DFT results

[HSE06 on r2SCAN geometries] amorphous InGaZnO4 of low density (4.75 g/cm³), O atom (bonded to 2 In and 1 Ga; 3.79 Å from the defect) at interstitial H (charge -1; as H on metal; nearest metals In at 1.8 Å, Ga at 3.0 Å, Ga at 3.0 Å, In at 3.0 Å and Zn at 3.1 Å) (remark: such values missed their lab check; a learned potential made the glass; usually not the lowest form at this charge): nuclear quadrupole coupling constant C_Q of ¹⁷O = 4.75 MHz
[HSE06 on r2SCAN geometries] a-InGaZnO (In:Ga:Zn = 5:1:3), O atom (bonded to 3 In and 1 Zn; to 3 In without the defect; 3.63 Å from the defect) at an O vacancy holding one H (charge +1; as H on metal; the missing O was bonded to 3 In and 1 Zn; nearest metals Zn at 1.6 Å, In at 2.1 Å, In at 2.6 Å, Zn at 3.0 Å and In at 3.0 Å) (remark: such values missed their lab check; a learned potential made the glass): nuclear quadrupole coupling constant C_Q of ¹⁷O = 3.68 MHz
[LAK on r2SCAN geometries] amorphous In-Ga oxide (In:Ga = 1:1), O atom (bonded to 2 In and 1 Ga; 3.51 Å from the defect) at interstitial H (charge +1; as a hydroxyl; nearest metals In at 2.7 Å, In at 2.7 Å, Ga at 2.8 Å, In at 2.8 Å and In at 2.9 Å) (remark: such values missed their lab check; a learned potential made the glass; includes a lasting rearrangement of the glass): nuclear quadrupole coupling constant C_Q of ¹⁷O = 4.99 MHz
[LAK on r2SCAN geometries] a-InGaZnO (In:Ga:Zn = 4:1:1), O atom (bonded to 3 In; 2.66 Å from the defect) at an O vacancy holding two H (charge 0; as two H on metals; the missing O was bonded to 4 In; nearest metals In at 2.2 Å, In at 2.2 Å, In at 2.2 Å, In at 2.3 Å and In at 3.7 Å) (remark: such values missed their lab check; a learned potential made the glass; includes a lasting rearrangement of the glass): nuclear quadrupole coupling constant C_Q of ¹⁷O = 4.35 MHz
[HSE06 on r2SCAN geometries] amorphous In-Ga-Zn oxide (In:Ga:Zn = 1:3:2), O atom (neighbours Ga at 1.89 Å (which has 4 O), Zn at 1.97 Å (4 O), Ga at 2.01 Å (5 O), In at 2.23 Å (5 O); 3.13 Å from the defect) at an O vacancy (charge +2; the missing O was bonded to 2 In and 1 Zn; nearest metals In at 2.2 Å, In at 2.5 Å, Zn at 2.7 Å, Ga at 3.4 Å and Ga at 3.5 Å) (remark: such values missed their lab check; a learned potential made the glass; includes a lasting rearrangement of the glass): nuclear quadrupole coupling constant C_Q of ¹⁷O = -1.90 MHz, asymmetry parameter η of the electric field gradient tensor = 0.68
[r2SCAN] a-InGaZnO (In:Ga:Zn = 3:1:2), O atom (bonded to 3 In and 1 Ga; 2.35 Å from the defect) at interstitial H (charge -1; as H on metal; nearest metals In at 1.8 Å, Ga at 2.2 Å, Zn at 2.3 Å, In at 3.1 Å and In at 3.3 Å) (remark: such values missed their lab check; a learned potential made the glass; usually not the lowest form at this charge): nuclear quadrupole coupling constant C_Q of ¹⁷O = -3.68 MHz, asymmetry parameter η of the electric field gradient tensor = 0.17
[r2SCAN] non-crystalline In-Ga oxide of metal composition In:Ga = 3:1, O atom (bonded to 1 In and 2 Ga; 3.27 Å from the defect) at an O vacancy (charge +2; the missing O was bonded to 3 In and 1 Ga; nearest metals In at 2.4 Å, In at 2.4 Å, In at 2.7 Å, Ga at 3.0 Å and Ga at 3.5 Å) (remark: such values missed their lab check; a learned potential made the glass; includes a lasting rearrangement of the glass): nuclear quadrupole coupling constant C_Q of ¹⁷O = 5.99 MHz, asymmetry parameter η of the electric field gradient tensor = 0.45
[LAK on r2SCAN geometries] a-InGaZnO (In:Ga:Zn = 1:1:2), O atom (bonded to 1 In, 1 Ga and 1 Zn; 3.00 Å from the defect) at an O vacancy holding one H (charge +1; as H on metal; the missing O was bonded to 1 Ga and 2 Zn; nearest metals Zn at 1.7 Å, Zn at 1.8 Å, Ga at 2.6 Å, Zn at 3.1 Å and Ga at 3.2 Å) (remark: such values missed their lab check; a learned potential made the glass): nuclear quadrupole coupling constant C_Q of ¹⁷O = 4.47 MHz
[r2SCAN with semicore states] a-InGaZnO (In:Ga:Zn = 1:2:1), O atom (bonded to 1 In, 2 Ga and 1 Zn at 1.89 to 2.26 Å), defect-free, quenched sample 4 (remark: such values missed their lab check; a learned potential made the glass): nuclear quadrupole coupling constant C_Q of ¹⁷O = 3.93 MHz
[HSE06 on r2SCAN geometries] a-InGaZnO (In:Ga:Zn = 2:1:2), O atom (bonded to 1 Ga and 2 Zn; 3.55 Å from the defect) at an O vacancy (charge 0; the missing O was bonded to 1 In and 2 Ga; nearest metals Ga at 1.2 Å, In at 1.9 Å, Ga at 2.1 Å, Ga at 3.3 Å and Zn at 3.4 Å) (remark: such values missed their lab check; a learned potential made the glass; it may ionize in a larger cell): nuclear quadrupole coupling constant C_Q of ¹⁷O = 5.45 MHz
[r2SCAN with semicore states] amorphous Ga-Zn oxide (Ga:Zn = 5:1), O atom (bonded to 2 Ga and 1 Zn at 1.82 to 2.05 Å) (the higher in coupling of 2 such), defect-free, quenched sample 2 (remark: such values missed their lab check; a learned potential made the glass): nuclear quadrupole coupling constant C_Q of ¹⁷O = 6.07 MHz
[LAK on r2SCAN geometries] non-crystalline In2O3, O atom (bonded to 5 In; to 4 In without the defect; 2.76 Å from the defect) at an O vacancy holding one H (charge +1; as H on metal; the missing O was bonded to 3 In; nearest metals In at 1.9 Å, In at 2.3 Å, In at 2.4 Å, In at 3.4 Å and In at 4.0 Å) (remark: such values missed their lab check; a learned potential made the glass): nuclear quadrupole coupling constant C_Q of ¹⁷O = -0.92 MHz
[r2SCAN] a-InGaZnO (In:Ga:Zn = 2:1:1), O atom (bonded to 1 In, 1 Ga and 2 Zn; 3.04 Å from the defect) at an O vacancy holding two H (charge 0; as two H on metals; the missing O was bonded to 1 In, 1 Ga and 1 Zn; nearest metals Zn at 1.5 Å, Ga at 2.0 Å, In at 2.2 Å, Ga at 2.8 Å and Zn at 3.7 Å) (remark: such values missed their lab check; a learned potential made the glass): nuclear quadrupole coupling constant C_Q of ¹⁷O = -2.41 MHz, asymmetry parameter η of the electric field gradient tensor = 0.56
[r2SCAN] a-InGaZnO (In:Ga:Zn = 2:1:3), O atom (bonded to 3 In and 1 Zn at 2.01 to 2.23 Å), defect-free, quenched sample 1 (remark: such values missed their lab check; a learned potential made the glass): nuclear quadrupole coupling constant C_Q of ¹⁷O = -1.01 MHz, asymmetry parameter η of the electric field gradient tensor = 0.62
[r2SCAN] non-crystalline In-Zn oxide of metal composition In:Zn = 1:2, O atom (bonded to 1 In and 3 Zn; 3.26 Å from the defect) at an O vacancy holding two H (charge 0; as two H on metals; the missing O was bonded to 2 In and 2 Zn; nearest metals Zn at 1.9 Å, In at 2.1 Å, In at 2.2 Å, Zn at 3.0 Å and Zn at 3.3 Å) (remark: such values missed their lab check; a learned potential made the glass): nuclear quadrupole coupling constant C_Q of ¹⁷O = 1.86 MHz, asymmetry parameter η of the electric field gradient tensor = 0.24
[r2SCAN] a-InGaZnO (In:Ga:Zn = 3:2:1), O atom (bonded to 2 In and 2 Ga; 3.69 Å from the defect) at an O vacancy holding one H (charge +1; as H on metal; the missing O was bonded to 3 In and 1 Ga; nearest metals In at 1.9 Å, In at 2.2 Å, In at 2.6 Å, Ga at 2.7 Å and In at 3.8 Å) (remark: such values missed their lab check; a learned potential made the glass): nuclear quadrupole coupling constant C_Q of ¹⁷O = 2.35 MHz, asymmetry parameter η of the electric field gradient tensor = 0.77